First-principles data

According to BEEF-vdW, B-Ta2O5 (space group C2/c) (+2% biaxial strain in the (100) plane) has an electron effective mass of 1.35 m_0. At the WC level, monoclinic BiFeTe (space group P21/c) (keeping the FeSbTe lattice) (remark: doubtful: the gap is so narrow that the bands may be inverted) shows an electron effective mass of 0.81 m_0. At the GAM level, Na2H4InO4Cl (space group P4/nmm) shows an electron effective mass of 0.48 m_0. At the DFT (r2SCAN) level, monoclinic SrBaAs2O6 (space group Cm) shows an electron effective mass of 0.37 m_0. According to HSE06+D3, rhombohedral LaBr3 (space group R-3) has an electron effective mass of 1.94 m_0. At the mTASK level, cubic Kr (space group Fm-3m) (at 4 gigapascals) shows an electron effective mass of 0.42 m_0. Experiment gives Kr (solid, Fm-3m) at ambient pressure an electron mass of 0.5 m_e (from Wannier series of methyl iodide impurity, impurity absorption spectra). According to DFT (LDA), wurtzite AlP (space group P63mc) has an electron effective mass of 0.31 m_0. At the DFT (LDA) level, monoclinic BaSBr (space group C2/m) shows an electron effective mass of 0.71 m_0.